wurtzite gallium(III) nitride, $\mathrm{Cd_{Ga}}$–$\mathrm{F_{i}}$ pair, -1 charge state, S = 1/2, symmetry close to C1 / DD-PBE0 on HSE06 geometries / N↑ − N↓ summed over all Cd atoms: 0.02 electrons / N↑ − N↓ summed over all F atoms: 0.05 electrons / N↑ − N↓ summed over all Ga atoms: -0.01 electrons / N↑ − N↓ summed over all N atoms: 0.94 electrons